Simulation summary

Formula  Symmetry  System  Theory  Remark  Result
monoclinic HfO2  P21/c  S on O's site next to a vacancy of O, charge -1, spin 1/2, on the O site with 3 Hf at a mean 2.08 Å and the O site with 3 Hf at a mean 2.08 Å, about C1 symmetry, nucleus: O with 4 Hf at 2.14 to 2.26 Å, 2.14 Å from the atom with the most spin  r2SCAN on HSE06 geometries  this charge is never the stable one; in a test radical the isotropic part was over 25% off the all-electron value  isotropic part of the ¹⁷O hyperfine tensor -7.86 MHz; anisotropic ¹⁷O hyperfine coupling constant b (A∥ = a + 2b) -6.14 MHz
cubic magnesium oxide  Fm-3m  Ti_Mg-Al_Mg associate, charge 0, spin 3/2, about C2v symmetry, nucleus: O with 6 Mg at 2.09 to 2.11 Å, 3.63 Å from the atom with the most spin, mean of 4 alike  r2SCAN on HSE06 geometries  in a test radical the isotropic part was over 25% off the all-electron value  isotropic part of the ¹⁷O hyperfine tensor -5.66 MHz; anisotropic ¹⁷O hyperfine coupling constant b (A∥ = a + 2b) -0.32 MHz
sapphire (alumina)  -  Zn_Al-Cl_O associate, charge +1, spin 1/2, about C1 symmetry, nucleus: O with 4 Al at 1.88 to 2.05 Å, 2.39 Å from the atom with the most spin  DD-PBE0 on HSE06 geometries  -  isotropic part of the ¹⁷O hyperfine tensor -30.6 MHz; anisotropic ¹⁷O hyperfine coupling constant b (A∥ = a + 2b) -27.8 MHz; ¹⁷O quadrupolar coupling constant CQ -1.11 MHz; Voronoi atomic spin population ρ 0.157 electrons
HZO  Pc  N_O-Ga_Hf associate, polar orthorhombic phase, Hf and Zr in alternate (001) planes, charge -1, spin 1/2, on the O site with 2 Hf and 1 Zr at a mean 2.11 Å, about C1 symmetry, nucleus: O with 2 Hf at 2.03 to 2.16 Å and 1 Zr at 2.16 Å, 2.68 Å from the atom with the most spin  PBEsol on HSE06 geometries  this charge is never the stable one  isotropic part of the ¹⁷O hyperfine tensor -13.0 MHz; anisotropic ¹⁷O hyperfine coupling constant b (A∥ = a + 2b) -9.83 MHz; ¹⁷O quadrupolar coupling constant CQ 1.38 MHz; Voronoi atomic spin population ρ 0.061 electrons